Calculated properties

compound  system  method  remark  lg(r_net / s⁻¹) per site, competing pathways excluded, T = 150 °C  lg(r_net / s⁻¹) per site, competing pathways excluded, T = 250 °C  lg(r_net / s⁻¹) per site, competing pathways excluded, T = 350 °C
amorphous HfO2 film surface with an areal OH density of 6.7/nm²  reaction O-[C3H9Si]* + Hf(NO3)4 → O-Hf(NO3)3* + [C3H9Si]NO3 at a full inhibitor layer of (dimethylamino)trimethylsilane (bound by SiMe3(NMe2) + H* → SiC3H9* + C2H7N; 2.5 per nm²), less one molecule per cell,, 1.19 nm² supercell, gas pressure 10 Pa  transition-state theory on optB88-vdW//r²SCAN+rVV10  not checked against measurements; one patch of a glass that a learned potential made; with estimated vibrations  -9.8  -5.4  -3.3